compound & symmetry & system & method & result \\
\hline
SrZnSn$_2$(010) slab & P2$_1$/m & 13.5 Å thick film & DFT (PBEsol) & DOS within ~0.2 eV of E$_F$ 0.346 states/eV per atom \\
GdPdBi & - & (110)-oriented slab, about 12 Å thick, with lanthanum in place of the outermost gadolinium & DFT (PBEsol) & DOS within ~0.2 eV of E$_F$ 0.162 states/eV per atom; spin polarization near E$_F$ 3.19 %; maximum atom-resolved spin moment 6.945 μB \\
ε1-tricopper germanide(100) slab & Pmmn & 4.2 Å thick film & DFT (r2SCAN) & DOS within ~0.2 eV of E$_F$ 0.380 states/eV per atom \\
IrGaGe$_2$ & Cmcm & - & WC & DOS within ~0.2 eV of E$_F$ 0.211 states/eV per atom \\
FeCo3Pd2 & P-3m1 & (10-10) surface, 6.8 Å film & hybrid DFT (HSE06) & DOS within ~0.2 eV of E$_F$ 0.285 states/eV per atom; spin polarization near E$_F$ -29.96 %; maximum atom-resolved spin moment 3.224 μB \\
TiCoGe$_2$(100) slab & P4/nmm & 9.2 Å thick film & DFT (r2SCAN) & DOS within ~0.2 eV of E$_F$ 0.574 states/eV per atom \\
Hf$_3$Zr$_2$C$_2$N$_3$ & I4mm & - & hybrid DFT (HSE06) & DOS within ~0.2 eV of E$_F$ 0.204 states/eV per atom \\
Ca3Mg4 & I4/mmm & (101) surface, 7.4 Å film & DFT (r2SCAN) & DOS within ~0.2 eV of E$_F$ 0.896 states/eV per atom \\